Calculated properties

Q: What does HISS+SOC give for a film, in (100) orientation, of Pd2Au6Al (about 14 Å thick (on the ordered crystal's own axes), with Pt for the outermost Au)?
A: The theoretical VBM–CBM gap is 0.0 eV.

Task: estimate the HISS result for Nb3W6Ta2Mo (Immm).
Answer: theoretical VBM–CBM gap 0.0 eV

Task: estimate the vdW-DF2 result for the (101) surface of Co3PdNi2 (P4/mmm) (7.3 Å film).
Answer: theoretical VBM–CBM gap 0.0 eV

Q: What does r2SCAN+SOC give for AgCu (P4/nmm)?
A: The theoretical VBM–CBM gap is 0.0 eV.

Q: What does HSE give for Mg3Au2Ag2(10-11) (R-3m) (11.7 Å film)?
A: The theoretical VBM–CBM gap is 0.0 eV.

Task: estimate the HSEsol+SOC result for a film, in (111) orientation, of Ti3Te (about 7 Å thick, with Hf for the outermost Ti) (remark: doubtful).
Answer: theoretical VBM–CBM gap 0.2 eV

Q: What does HSE give for the (110) surface of Pb5S3Se2 (I4/mmm) (9.0 Å film)?
A: The theoretical VBM–CBM gap is 1.4 eV.

Q: What does HSE03 give for AlVO4(110) (Cmcm) (9.1 Å film)?
A: The theoretical VBM–CBM gap is 2.6 eV.

Q: What does WC give for Au7CuAl2 (I4/mmm)?
A: The theoretical VBM–CBM gap is 0.0 eV.

Q: What does rVV10 give for a two-dimensional structure of Bi4Sb2Se4Te5 (Cm) (2 layers)?
A: The theoretical VBM–CBM gap is 0.4 eV.

Q: What does HSE give for the (100) surface of Ag8In3 (C2/m) (13.5 Å film)?
A: The theoretical VBM–CBM gap is 0.0 eV.

Q: What does WC give for MgHgZn2Te2Se2 (C2)?
A: The theoretical VBM–CBM gap is 0.8 eV.

Q: What does r²SCAN give for Rh2Co3(10-11) (R-3m) (6.7 Å film)?
A: The theoretical VBM–CBM gap is 0.0 eV.

Task: estimate the GGA-PBEsol result for La5CoAu2(010) (Pbam) (6.2 Å film).
Answer: theoretical VBM–CBM gap 0.0 eV

Task: estimate the r2SCAN+rVV10 result for Cs2CrF6 (Fm-3m) (remark: doubtful: the run may have ended in a false, metastable or unconverged electronic or spin state).
Answer: theoretical VBM–CBM gap 0.0 eV

Q: What does WC give for SrCuAs (P6_3/mmc)?
A: The theoretical VBM–CBM gap is 0.0 eV.